Computed values

[r2SCAN+rVV10 with HSE06 band edges] BaSiO₃(001) on CsPbCl₃(100): valence offset (film less substrate) = -2.26 eV
[r2SCAN+rVV10 with HSE06 band edges] C2/m As2Te3(201) on P21/c XeF3(010): valence offset (film less substrate) = 3.69 eV, conduction offset (film less substrate) = 0.13 eV
[r2SCAN with HSE06 band edges] Na on AlSb(001) (remark: this method failed a lab check: a barrier's change between two contacts on one III–V crystal; this method failed a lab check: a barrier's change between two nitrides or other such compounds on Si or Ge): electron barrier = 0.87 eV, hole barrier = 0.70 eV
[r2SCAN+rVV10] C2/m CoGe(100) on Fm-3m Cu(110): work of separation = 3.72 J/m², shortest distance across = 2.51 Å, contact potential = 0.16 eV
[r2SCAN with HSE06 band edges] ScZn deposited on ZnO(10-10) (remark: this method failed its lab check): electron barrier = -0.50 eV, hole barrier = 3.00 eV
[r2SCAN+rVV10] Ir₂P(100)/Ba₃MgNb₂O₉(01-11) junction: shortest distance across = 2.12 Å, interface dipole = 0.36 eV
[r2SCAN+rVV10] Ag₂SeO₄(001)/RbHoO₂(0001) junction: work of separation = 0.49 J/m², shortest distance across = 2.96 Å, interface dipole = 4.08 eV
[r2SCAN+rVV10] Co₂B(110)/LuTaO₄(11-1) junction: shortest distance across = 1.92 Å, interface dipole = 0.19 eV
[r2SCAN+rVV10] LaCuO₃(01-12)/As₂Te₃(001) junction: shortest distance across = 1.73 Å, interface dipole = 1.57 eV
[HSE06 + spin-orbit coupling] CdSe/Zn₀.₈₁₂₅Mg₀.₁₈₇₅Te heterojunction on a (001) GaSb substrate: electron barrier from the first layer into the second = 1.372 eV, hole barrier from the first layer into the second = -0.682 eV, computed first layer's gap = 1.388 eV, computed second layer's gap = 2.077 eV
[r2SCAN+rVV10] ZrSeS/Sb₂Te₃ van der Waals heterostructure: binding energy = 14.33 meV/Å², spacing = 3.466 Å, interface dipole = 0.218 eV
[r2SCAN meta-GGA] Bi_Si at the CoSi₂/Si(001) interface with 0.5 ML Co, 0.84×10¹⁴ per cm² (remark: an idealized interface; this method failed its lab check): shift of the electron barrier (doped less clean) = -0.02 eV
[HSE06 hybrid DFT] Si(001)/PtSi(001) heterointerface with Bi atoms occupying Si sites, 0.84×10¹⁴ per cm² (remark: an idealized interface; the same calculation in r2SCAN failed its lab check): electron barrier = 0.76 eV, hole barrier = 0.39 eV
[HSE06 hybrid DFT] In substituting for Si at the Al(001)/Si(001) interface, 1.69×10¹⁴ per cm² (remark: another sort of site lies lower; the contact is strongly strained; a lone dopant may differ; an idealized interface; the same calculation in r2SCAN failed its lab check): segregation energy (from the interior of Si) = -1.19 eV
[r2SCAN+rVV10 with HSE06 band edges] ML GaSe contacted by Os(10-10) (remark: this method failed a lab check: a barrier's change between two contacts, against spectra): electron barrier = 0.962 eV, hole barrier = 2.026 eV
[r2SCAN+rVV10] Fm-3m Ca(110) on Pm-3m CsPbF3(110): shortest distance across = 2.11 Å, interface dipole = 0.22 eV
[r2SCAN with HSE06 band edges] ErGa₂ deposited on SiGe(001) (remark: this method failed its lab check; 4f levels left out): electron barrier = 0.25 eV, hole barrier = 0.78 eV
[a dielectric-dependent hybrid + spin-orbit coupling] K₀.₅Ag₀.₅NbO₃/KTa₀.₅Nb₀.₅O₃ heterojunction on a (001) KTa₀.₅Nb₀.₅O₃ substrate: hole barrier from the first layer into the second = 0.343 eV, computed first layer's gap = 2.712 eV, computed second layer's gap = 3.288 eV
[HSE06 hybrid DFT] Si₀.₅Ge₀.₅/Si(001) heterostructure with an interfacial Ge or Si atom replaced by Be, 1.69×10¹⁴ per cm² (remark: the alloy is an ordered stand-in): energy relative to the main interface site (in place of Si, in the interior of Si) = 0.57 eV, energy relative to the main interface site (in place of Ge, in the second atomic layer of Si0.5Ge0.5) = 0.11 eV, energy relative to the main interface site (in place of Si, in the second atomic layer of Si0.5Ge0.5) = 0.00 eV, energy relative to the main interface site (in place of Si, in the interior of Si0.5Ge0.5) = -0.12 eV
[r2SCAN+rVV10] SnS₂(0001)/tetragonal GeO₂(110) junction: work of separation = 0.29 J/m², shortest distance across = 3.00 Å, interface dipole = -0.06 eV
[r2SCAN+rVV10] ThOSe(001)/AuBr(001) junction: work of separation = 0.33 J/m², shortest distance across = 3.61 Å, interface dipole = 0.94 eV
[r2SCAN+rVV10 with HSE06 band edges] MgS(100) on Ba₂ZnN₂(001): valence offset (film less substrate) = -2.63 eV, conduction offset (film less substrate) = 0.02 eV
[r2SCAN+rVV10] Rh₂P(110)/Ag₂SiO₃(001) junction: shortest distance across = 2.06 Å, interface dipole = -0.31 eV
[r2SCAN with HSE06 band edges] Ir3W on amorphous SiO2 (remark: a learned potential made the glass; doubtful): hole barrier = 4.513 eV
[r2SCAN with HSE06 band edges] Ti₃Ga deposited on BeTe(001) (remark: this method failed its lab check): electron barrier = 1.75 eV, hole barrier = 0.66 eV
[a dielectric-dependent hybrid + spin-orbit coupling] Sr0.5Pb0.5Sn0.25Ti0.75O3/SrSnO3 on SrSnO3(001): hole barrier from the first layer into the second = 1.483 eV, computed first layer's gap = 2.828 eV, computed second layer's gap = 4.281 eV
[r2SCAN+rVV10 with HSE06 band edges] P63mc CdSe(0001)A on R-3 MnTiO3(0001): valence offset (film less substrate) = 0.72 eV, conduction offset (film less substrate) = -1.17 eV
[r2SCAN+rVV10] MoO₃(100)/SrMg₂As₂(0001) junction: work of separation = 1.07 J/m², shortest distance across = 1.97 Å, interface dipole = 2.69 eV
[r2SCAN+rVV10] PrMg(100)/Cu₂S(101) junction: shortest distance across = 2.57 Å, interface dipole = -2.08 eV
[r2SCAN+rVV10] Ti₃AlN(100)/Li(110) junction: work of separation = 1.78 J/m², shortest distance across = 2.91 Å, contact potential = 0.82 eV
[r2SCAN meta-GGA] Ru₂B₃ deposited on c-BN(110): interface energy = 3.61 J/m²
[r2SCAN with HSE06 band edges] Nb₃Os deposited on AlSb(001) (remark: this method failed its lab check): electron barrier = 1.05 eV, hole barrier = 0.52 eV